DFT results

GGA-PBEsol predicts that Al$_4$Ni$_3$Mn [P4/mmm, No. 123] has a bulk modulus B of 164 GPa.